First-principles data

Formula; Case; Functional; Remark; Result
amorphous Ga2O3; "Ga atom (with a share of the trapped electrons; neighbours O at 1.84, 1.89 and 1.94 Å; nearest metal Ga at 2.46 Å; 1.8 Å from the defect) at an O vacancy holding one H (charge -1; as H on metal; the missing O was bonded to 3 Ga; nearest metals Ga at 1.3 Å, Ga at 1.8 Å, Ga at 2.5 Å, Ga at 3.0 Å and Ga at 3.1 Å)"; r2SCAN ΔSCF; "not checked against measurements; a learned potential made the glass; metals trap two of the electrons, and in HSE06 such forms are almost never as stable as charge +1; without the cell's charged background, about 0.2 eV higher per unit of positive charge"; ΔE_B(Ga 2p) with respect to the pristine-film Ga average -0.41 eV
amorphous In-Ga-Zn-O (In:Ga:Zn = 4:1:1); "Ga atom (neighbours O at 1.82, 1.82, 1.84 and 1.96 Å; nearest metal Zn at 2.95 Å; 2.44 Å from the defect) at interstitial H (charge +1; as a hydroxyl; nearest metals Ga at 2.4 Å, In at 2.7 Å, In at 2.7 Å, Ga at 2.9 Å and Ga at 3.1 Å)"; r2SCAN ΔSCF; "not checked against measurements; a learned potential made the glass; without the cell's charged background, about 0.2 eV higher per unit of positive charge"; ΔE_B(Ga 2p) with respect to the pristine-film Ga average 0.30 eV
reduced-density amorphous InGaZnO4 (ρ = 4.75 g cm⁻³); "Ga atom (neighbours O at 1.81, 1.81 and 1.85 Å; H at 1.65 Å; nearest metal In at 2.95 Å; 1.65 Å from the defect) at an O vacancy holding one H (charge -1; as H on metal; the missing O was bonded to 2 In and 1 Ga; nearest metals Ga at 1.9 Å, In at 2.0 Å, In at 3.1 Å, Zn at 3.1 Å and In at 3.8 Å)"; HSE06 ΔSCF on r2SCAN geometries; "not checked against measurements; a learned potential made the glass; it may ionize in a larger cell; metals trap two of the electrons, and in HSE06 such forms are almost never as stable as charge +1; without the cell's charged background, about 0.2 eV higher per unit of positive charge"; ΔE_B(Ga 2p) with respect to the pristine-film Ga average 0.20 eV
bilayer of a-Al2O3 on top of a-In3GaZn2O8; "Ga atom (bonded to 6 O at 1.87 to 2.28 Å; 3.1 Å from the defect's centre; at the interface) at an O vacancy (charge 0; 2.8 Å into the amorphous In3GaZn2O8 from the interface) in a stack"; PBEsol ΔSCF on HSE06 geometries; "atoms' shifts narrowly missed their lab check; one small model of the interface; includes a wider rearrangement of the stack; not converged with the cell's size"; "E_B(Ga 2p, with defect) − E_B(Ga 2p, same atom without defect) 0.29 eV; Ga 2p core-level shift in the initial-state approximation, with respect to the same atom in the absence of the defect 0.27 eV"
amorphous In-Ga oxide (In:Ga = 1:5); "Ga atom (neighbours O at 1.93, 1.97, 1.98 and 2.00 Å; H at 1.62 Å; nearest metal Ga at 2.99 Å; 1.62 Å from the defect) at an O vacancy holding one H (charge -1; as H on metal; the missing O was bonded to 3 Ga; nearest metals Ga at 1.6 Å, In at 1.8 Å, Ga at 2.1 Å, Ga at 3.1 Å and Ga at 3.4 Å)"; HSE06 ΔSCF on r2SCAN geometries; "not checked against measurements; a learned potential made the glass; metals trap two of the electrons, and in HSE06 such forms are almost never as stable as charge +1; without the cell's charged background, about 0.2 eV higher per unit of positive charge"; ΔE_B(Ga 2p) with respect to the pristine-film Ga average 0.13 eV
amorphous In-Ga-Zn-O (In:Ga:Zn = 1:3:2); "Ga atom (neighbours O at 1.83, 1.84, 1.88 and 1.88 Å; nearest metal Zn at 2.85 Å), defect-free, quenched sample 1"; LAK ΔSCF on r2SCAN geometries; "not checked against measurements; a learned potential made the glass"; ΔE_B(Ga 2p) with respect to the pristine-film Ga average 0.14 eV
amorphous In-Ga-Zn-O (In:Ga:Zn = 1:2:1); "Ga atom (with a share of the trapped electrons; neighbours O at 1.88, 1.92 and 2.06 Å; nearest metal Ga at 2.61 Å; 1.63 Å from the defect) at an O vacancy (charge 0; the missing O was bonded to 3 Ga; nearest metals Ga at 1.6 Å, Ga at 1.8 Å, Ga at 2.4 Å, Zn at 2.7 Å and Ga at 3.5 Å)"; LAK ΔSCF on r2SCAN geometries; "not checked against measurements; a learned potential made the glass"; ΔE_B(Ga 2p) with respect to the pristine-film Ga average -0.01 eV
amorphous In-Ga-Zn oxide (In:Ga:Zn = 1:1:4); "Ga atom (neighbours O at 1.83, 1.85, 1.86 and 1.87 Å; nearest metal Ga at 2.99 Å), defect-free, quenched sample 3"; LAK ΔSCF on r2SCAN geometries; "not checked against measurements; a learned potential made the glass"; ΔE_B(Ga 2p) with respect to the pristine-film Ga average -0.04 eV
hexagonal GaN; Sb_N defect, charge 0, atom: Ga with 3 N at 1.94 Å and 1 Sb at 2.37 Å, 2.4 Å from the defect; r2SCAN ΔSCF; such values missed their lab check, which had only other elements; "Ga 2p core-electron binding energy shift (ΔCEBE) relative to the pristine lattice -0.15 eV; Ga 2p initial-state CLS vs. defect-free bulk 0.17 eV; core-hole screening component of the gallium 2p XPS chemical shift vs. the defect-free crystal -0.32 eV"
amorphous In-Ga-Zn-O (In:Ga:Zn = 3:1:1); "Ga atom (with a share of the trapped electrons; neighbours O at 1.87, 1.91 and 1.95 Å; nearest metal In at 2.63 Å; 1.64 Å from the defect) at an O vacancy holding one H (charge -1; as H on metal; the missing O was bonded to 2 In and 2 Zn; nearest metals Ga at 1.6 Å, In at 1.6 Å, Zn at 2.1 Å, Ga at 3.2 Å and Zn at 3.4 Å)"; LAK ΔSCF on r2SCAN geometries; "not checked against measurements; a learned potential made the glass; it may ionize in a larger cell; metals trap two of the electrons, and in HSE06 such forms are almost never as stable as charge +1; without the cell's charged background, about 0.2 eV higher per unit of positive charge"; ΔE_B(Ga 2p) with respect to the pristine-film Ga average -0.44 eV
SiO2/GaN (polar faces); "Ga atom (bonded to 1 H at 1.54 Å and 3 O at 1.87 to 1.92 Å; bonded to the added H; 2.2 Å into the amorphous SiO2 from the interface at the N face (000-1) of GaN) at interstitial H (charge -1; 3.7 Å into the amorphous SiO2 from the interface at the N face (000-1) of GaN) in a stack"; HSE06 ΔSCF; "atoms' shifts narrowly missed their lab check; one small model of the interface; not converged with the cell's size"; E_B(Ga 2p, with defect) − E_B(Ga 2p, same atom without defect) -1.19 eV
amorphous gallium zinc oxide with an atomic Ga:Zn ratio of 1:1; "Ga atom (with a share of the trapped electrons; neighbours O at 1.83, 1.85 and 1.92 Å; nearest metal Zn at 2.51 Å; 1.6 Å from the defect) at an O vacancy holding one H (charge -1; as H on metal; the missing O was bonded to 2 Ga and 2 Zn; nearest metals Ga at 1.5 Å, Ga at 1.6 Å, Zn at 1.9 Å, Zn at 2.4 Å and Zn at 2.9 Å)"; HSE06 ΔSCF on r2SCAN geometries; "not checked against measurements; a learned potential made the glass; metals trap two of the electrons, and in HSE06 such forms are almost never as stable as charge +1; without the cell's charged background, about 0.2 eV higher per unit of positive charge"; ΔE_B(Ga 2p) with respect to the pristine-film Ga average -0.38 eV